DFT results

* monoclinic Na2LaYO4 (sodium lanthanum yttrium oxide) (space group No. 12), -3% [100] uniaxial strain, lateral dimensions fixed: r2SCAN meta-GGA (remark: doubtful) electron band mass 1.08 m_0
* Ga2SeS (space group P-6m2), -1.5% biaxial strain in the (0001) plane: PBE+D3(BJ) ΔE vs. the undeformed cell 4.421 meV per atom, average in-plane stress (tensile positive) -1.952 GPa
* trigonal V2CN (space group No. 164), +2% [0001] uniaxial strain: CHGNet 0.3.0 (machine-learned potential) volume 8.8 Å3/atom
* PtCo3SiS2 (space group R-3m): DFT (PBEsol) ρ 8.435 g/cm^3, mean nearest-neighbor separation 2.256 Å, lattice parameter a 4.852 Å, unit-cell parameter c 13.44 Å, ⟨d⟩ from the Si site to its 8 NNs 2.534 Å
* hexagonal BeAg2SiC2 (space group No. 187): rev-vdW-DF2 density of states N(E) averaged over approximately EF ± 0.2 eV 0.266 states/eV per atom
* Ti2Sn2S7Se (space group P3m1): HSE06 hybrid DFT calculated minimum vertical band gap 0.614 eV
* Ge3Sn3N8 (space group Pm), -1% uniaxial strain along [001]: DFT (PBE) electron band mass 0.15 m_0
* rhombohedral PbSnBr4 (lead tin bromide) (space group No. 166): DFT-LDA (remark: without LO-TO splitting) maximum zone-center phonon frequency (no LO-TO splitting) 169 cm-1
* tetragonal In2NAs (space group No. 115): DFT (PBEsol) lattice parameter a 3.901 Å, unit-cell parameter c 5.559 Å, ρ 6.254 g/cm^3, mean nearest-neighbor separation 2.324 Å
* trigonal Cu2InGaO4 (copper indium gallium oxide) (space group No. 164), biaxial ε∥ = +1.2%, (0001) plane: PBE+D4 volume 12.7 Å3/atom
* rhombohedral Ba2BiTaO6, +2.4% (10-10) biaxial strain, out-of-plane dimension fixed: PET-OMAD-S+D3(BJ) (machine-learned potential) (remark: doubtful: the cells may differ in a second way, such as a distortion that only some of them made, so their differences needn't come from the stated change) ΔE vs. the undeformed cell 14.21 meV per atom, average in-plane stress (tensile positive) 6.141 GPa
* SnZnO2 (space group P-4m2): r2SCAN meta-GGA enthalpy of formation -1.13 eV per atom